Formula  Symmetry  Case  Functional  Remark  Result
theta-Al₂O₃  -  complex formed by a fluorine atom occupying an oxygen lattice site and a gallium atom occupying an aluminum lattice site, charge 0, spin 1/2, on the Al site with 4 O at a mean 1.77 Å and the O site with 3 Al at a mean 1.83 Å, about Cs symmetry, nucleus: O with 3 Al at 1.76 to 1.88 Å, 3.19 Å from the atom with the most spin, mean of 2 alike  DFT-HSE06  this charge is never the stable one  isotropic hyperfine parameter a for ¹⁷O -21.3 MHz; uniaxial hyperfine constant b of the oxygen-17 nucleus (A∥ = a + 2b) -2.14 MHz; nuclear quadrupole coupling constant of ¹⁷O 3.15 MHz; asymmetry parameter η 0.28; atomic spin population (Voronoi partitioning) 0.026 electrons; s-orbital spin population in the atom's PAW sphere 0.002 electrons
tetragonal SrTiO₃  -  platinum atom occupying a titanium lattice site, charge -1, spin 1/2, about C1 symmetry, nucleus: O with 1 Ti at 1.79 Å, 1 Pt at 2.17 Å and 3 Sr at 2.54 to 2.77 Å, 2.17 Å from the atom with the most spin  PBEsol on HSE06 geometries  some of the distortion may be the host's own  isotropic hyperfine parameter a for ¹⁷O -111 MHz; uniaxial hyperfine constant b of the oxygen-17 nucleus (A∥ = a + 2b) -17.0 MHz; nuclear quadrupole coupling constant of ¹⁷O -3.08 MHz; atomic spin population (Voronoi partitioning) 0.116 electrons
baddeleyite-type HfO₂  -  complex formed by a lanthanum atom occupying a hafnium lattice site and a copper interstitial, charge +1, spin 1/2, about C1 symmetry, nucleus: O with 1 Cu at 1.91 Å, 2 Hf at 2.06 to 2.17 Å and 1 La at 2.34 Å, 1.91 Å from the atom with the most spin  DFT-HSE06  -  isotropic hyperfine parameter a for ¹⁷O -39.3 MHz; uniaxial hyperfine constant b of the oxygen-17 nucleus (A∥ = a + 2b) -15.7 MHz; nuclear quadrupole coupling constant of ¹⁷O -4.10 MHz; asymmetry parameter η 0.56; atomic spin population (Voronoi partitioning) 0.086 electrons; s-orbital spin population in the atom's PAW sphere 0.005 electrons
cubic Y2O3  Ia-3  Co on Y's site, charge +2, spin 3, on the Y site with 6 O at a mean 2.28 Å, about C1 symmetry, nucleus: O with 3 Y at 2.25 to 2.35 Å, 2.85 Å from the atom with the most spin  DD-PBE0 on HSE06 geometries  a lower, rearranged state exists  isotropic hyperfine parameter a for ¹⁷O -6.80 MHz; uniaxial hyperfine constant b of the oxygen-17 nucleus (A∥ = a + 2b) -20.7 MHz; nuclear quadrupole coupling constant of ¹⁷O -14.9 MHz; atomic spin population (Voronoi partitioning) 0.828 electrons
HfZrO4  Pc  Au on Hf's site, polar orthorhombic phase, Hf and Zr in alternate (001) planes, charge 0, spin 1/2, about C1 symmetry, nucleus: O with 2 Zr at 2.07 to 2.16 Å and 1 Hf at 2.12 Å, 4.45 Å from the atom with the most spin  DD-PBE0 on HSE06 geometries  -  isotropic hyperfine parameter a for ¹⁷O -17.2 MHz; uniaxial hyperfine constant b of the oxygen-17 nucleus (A∥ = a + 2b) -7.72 MHz; nuclear quadrupole coupling constant of ¹⁷O -1.62 MHz; atomic spin population (Voronoi partitioning) 0.048 electrons
beta-Ga₂O₃  -  complex formed by an iron atom occupying a gallium lattice site and a hydrogen interstitial, charge 0, spin 2, on the Ga site with 6 O at a mean 2.00 Å, about C1 symmetry, nucleus: O with 2 Ga at 1.81 to 1.82 Å and 1 Fe at 1.99 Å, 1.99 Å from the atom with the most spin  PBEsol on HSE06 geometries  -  isotropic hyperfine parameter a for ¹⁷O -14.4 MHz; uniaxial hyperfine constant b of the oxygen-17 nucleus (A∥ = a + 2b) -1.01 MHz; nuclear quadrupole coupling constant of ¹⁷O 5.74 MHz; atomic spin population (Voronoi partitioning) 0.093 electrons
m-ZrO₂  -  complex formed by a niobium atom occupying a zirconium lattice site and a hydrogen interstitial, charge -1, spin 1/2, about C1 symmetry, nucleus: O with 3 Zr at 2.13 to 2.23 Å and 1 Nb at 2.24 Å, 2.24 Å from the atom with the most spin  DFT-HSE06  -  isotropic hyperfine parameter a for ¹⁷O 0.72 MHz; uniaxial hyperfine constant b of the oxygen-17 nucleus (A∥ = a + 2b) -3.07 MHz; nuclear quadrupole coupling constant of ¹⁷O -1.17 MHz; asymmetry parameter η 0.30; atomic spin population (Voronoi partitioning) 0.026 electrons; PAW-sphere p spin population of the atom 0.004 electrons
rock-salt MgO  -  complex formed by an aluminum atom occupying a magnesium lattice site and a magnesium monovacancy, charge +1, spin 1, about C2v symmetry, nucleus: O with 5 Mg at 2.02 to 2.06 Å, 3.05 Å from the atom with the most spin, mean of 2 alike  r²SCAN on HSE06 geometries  in a test radical the isotropic part was over 25% off the all-electron value  isotropic hyperfine parameter a for ¹⁷O -5.92 MHz; uniaxial hyperfine constant b of the oxygen-17 nucleus (A∥ = a + 2b) -3.84 MHz